First-principles data

| Formula | Symmetry | Functional | Average volume per atom [Å^3/atom] |
|---|---|---|---|
| TbNd | P-6m2 | DFT (r2SCAN) | 35 |
| VTi3S6 | R-3 | DFT (r2SCAN) | 18 |